Simulation summary

formula	space group	case	theory	remark	defect formation enthalpy with the Fermi energy at midgap [eV]
Al$_4$Mg$_2$Si$_5$O$_{18}$	Cccm	Li at the Mg position, growth conditions giving the lowest defect formation energy	r2SCAN with HSE06 band edges	further charges may be stable	0.47
ZnAgNaF$_4$	Imma	Al at the Zn position, growth conditions giving the lowest defect formation energy	r2SCAN with HSE06 band edges	further charges may be stable	1.16